At the GGA-PBE level, MgCaF4 (P4/mmm) (remark: doubtful: it includes the strain energy of another functional's geometry) shows an excess enthalpy over a mechanical mixture of Fm-3m CaF2 and Fm-3m MgF2 of 42.23 meV atom⁻¹.